Simulation summary

Crystal; Space group; Case; Theory; Remark; Result
YGaSe3; Pnma; -; DFT-PBEsol; -; directional harmonic mean hole mass ⟨1/mh*⟩⁻¹ 0.321 mₑ
Al1 La2 O6 Sc1; C2/m, #12; -; SCAN; -; directional harmonic mean hole mass ⟨1/mh*⟩⁻¹ 1.462 mₑ
Ge6 S1 Se3 Te2; P3m1, #156; +1% biaxial strain in the (0001) plane; DFT-PBEsol; doubtful: the gap is so narrow that the bands may be inverted; directional harmonic mean hole mass ⟨1/mh*⟩⁻¹ 0.125 mₑ
CO2; P42/mnm; at 0.5 GPa; r2SCAN+D3(BJ); doubtful; directional harmonic mean hole mass ⟨1/mh*⟩⁻¹ 3.031 mₑ
ScAg3As2O8; C2/m; -; DFT-HSE06; doubtful; directional harmonic mean hole mass ⟨1/mh*⟩⁻¹ 3.642 mₑ
CdI2-type SiS2; P-3m1; +2.25% shear strain between [0001] and [11-20]; r2SCAN+D3(BJ); doubtful; directional harmonic mean hole mass ⟨1/mh*⟩⁻¹ 0.552 mₑ
Al1 Cd2 In3 Se8; R-3m, #166; -; r2SCAN+rVV10; -; directional harmonic mean hole mass ⟨1/mh*⟩⁻¹ 0.900 mₑ
O1-NiO2; P-3m1; +0.8% uniaxial strain along [1-100]; MGGAC; doubtful; directional harmonic mean hole mass ⟨1/mh*⟩⁻¹ 2.068 mₑ
aluminum nitride; F-43m, #216; +3% shear strain between [110] and [001]; MGGAC; doubtful; directional harmonic mean hole mass ⟨1/mh*⟩⁻¹ 0.745 mₑ
O6 Pt1 Sr1 Te1; P312, #149; -; DFT-PBEsol; -; directional harmonic mean hole mass ⟨1/mh*⟩⁻¹ 2.858 mₑ
half-Heusler TiPtGe; F-43m; +1.5% uniaxial strain along [110]; DFT-r2SCAN; -; "directional harmonic mean hole mass ⟨1/mh*⟩⁻¹ 0.613 mₑ; E(ε) − E(0) 2.303 meV per atom; axial stress under uniaxial loading (tensile positive) 2.833 GPa"
Cd3 Hg5 O8; P1, #1; at 8 GPa; rev-vdW-DF2; doubtful; directional harmonic mean hole mass ⟨1/mh*⟩⁻¹ 1.050 mₑ
Cs1 K1 Se1 Te1; P3m1, #156; -; DFT-PBEsol; doubtful; directional harmonic mean hole mass ⟨1/mh*⟩⁻¹ 1.526 mₑ
CaMg5As4; P-3m1; +2% biaxial strain in the (0001) plane, other dimensions held; LMBJ; -; directional harmonic mean hole mass ⟨1/mh*⟩⁻¹ 0.294 mₑ
C2 Ge1 Si3; Cmc2_1, #36; +1% uniaxial strain along [100], other dimensions held; SCAN+rVV10; -; directional harmonic mean hole mass ⟨1/mh*⟩⁻¹ 0.676 mₑ
C12H36Cl12O6S6Tc3; P-1, #2; at 3 GPa; BEEF-vdW; doubtful; directional harmonic mean hole mass ⟨1/mh*⟩⁻¹ 5.835 mₑ